Simulation summary

r2SCAN+rVV10 gives AgCu2ZrCl8 (P-1) a magnetic moment of 0.00 μB/atom. r2SCAN+rVV10 predicts that KLuPo2 (P63/mmc, hexagonal) has an electrons per atom (filled shells, Po 6p) of 4.8 and a band centre from the valence band top (filled shells, Po 6p) of -1.98 eV. r2SCAN+U gives AlWO4 (aluminum tungsten oxide) (P21/c, monoclinic) an electron density of states mass of 1.9 m_e, an effective density of conduction states at 300 K of 6.4e+19 per cm³, a distance to the next conduction band of its spin of 0.59 eV, a hole mass of 7.1 m_e, a hole density of states mass of 13 m_e and an effective density of valence states at 300 K of 1.2e+21 per cm³. r2SCAN+rVV10 gives Ba2HfTe2S2 (I4/mmm) a bulk over shear modulus of 1.83, a longitudinal sound speed of 3.89 km/s, a transverse sound speed of 2.19 km/s, a mean sound speed of 2.44 km/s, a Debye temperature of 231 K and a minimum lattice thermal conductivity of 0.47 W/(m K). r2SCAN+rVV10 gives C8H6F3IO6S (P-1, triclinic) an electrons per atom (filled shells, C 2p) of 2.5, a band centre from the valence band top (filled shells, C 2p) of -4.66 eV, an electrons per atom (filled shells, H 1s) of 0.6, a band centre from the valence band top (filled shells, H 1s) of -5.64 eV, an electrons per atom (filled shells, O 2p) of 4.8 and a band centre from the valence band top (filled shells, O 2p) of -3.36 eV. r²SCAN predicts that Y5InSn2 intermetallic (I4/mcm, tetragonal) has a permittivity at 633 nm (ε1) of -0.36 and a permittivity at 633 nm (ε2) of 12. r²SCAN predicts that Ca3Cu2Ga7 intermetallic (R-3m, rhombohedral) has an absorption of a small sphere in water (400 to 700 nm) of 16 μm²/μm³ and an absorption of a small sphere in water (700 to 1350 nm) of 3.9 μm²/μm³. r2SCAN+rVV10 gives RbCu2ThCl8 (rubidium copper thorium chloride) (P-1, triclinic) a formation energy of -1.70 eV/atom. r2SCAN+rVV10 predicts that KNp2Cl8 (P-1) has a theoretical whole band gap of the insulating spin of 3.48 eV. r2SCAN+rVV10 gives Rb4Ce3SmS8 (rubidium cerium samarium sulfide) (R-3m, rhombohedral) an electron mass (in the ab plane) of 1.1 m_e and an electron mass (along c) of 1.0 m_e. r²SCAN gives Sr2Ir3ZnGe4 (P-4m2) an elastic constant (C11) of 146 GPa, an elastic constant (C12) of 94.4 GPa, an elastic constant (C13) of 101 GPa, an elastic constant (C33) of 167 GPa, an elastic constant (C44) of 41.9 GPa and an elastic constant (C66) of 17.0 GPa. HSE gives sodalite-type Li4Ga3Si3O12Cl a theoretical least direct gap of 6.25 eV and a theoretical band gap with spin-orbit coupling of 6.24 eV.